We ran PET-MAD-S 1.6+D3(BJ) (machine-learned potential) on ordered Zr0.25Ti0.75O2 in P-4m2 (-1.2% biaxial strain in the (001) plane) and found that its atomic volume is 12 A^3/atom.
When ordered InP0.25As0.75 in I-42m is calculated with WC, the atomic volume is 27 A^3/atom.
When NbSSe in P-6m2 is calculated with GFN1-xTB (tight binding), the atomic volume is 17 A^3/atom.
We ran DFT (PBEsol) on CsCl-type cobalt monosilicide in Pm-3m (at 1.5 GPa) and found that its atomic volume is 10 A^3/atom.
When CuPt-ordered InGaSb2 in R3m is calculated with TPSS, the atomic volume is 33 A^3/atom.
When dinickel germanide in P63/mmc is calculated with DFT (PBEsol), the atomic volume is 11 A^3/atom.
We ran r2SCAN meta-GGA on Zn2PbPSb in P4mm (at 4 GPa) and found that its atomic volume is 24 A^3/atom.
When CuAu-type In0.5Ga0.5As is calculated with MACE-MPA-0 (machine-learned potential), the atomic volume is 27 A^3/atom.